[r²SCAN] AgNiF3 [#167]: volume = 12 Å³ per atom
[r²SCAN+U] Cs2Co2O5 [Cmcm]: volume = 22 Å³ per atom